Computed values

α-cristobalite SiO2(101) with 4.9 NH2 per 100 Å², etch step (*O)3SiF + HCl(g) → (*O)2SiClF + *OH (HCl breaking the Si-O back bond), A_cell = 1.63 nm² | r2SCAN+rVV10 (remark: the surface is metastable, as it has a lower form; charges from the smooth valence density) | Bader charge of the reacting O atom at the transition state -1.51 e | Bader charge of the reacting Si atom at the transition state 3.19 e | Bader charge of the reacting Cl atom at the transition state -0.75 e | Bader charge of the reacting H atom at the transition state 0.67 e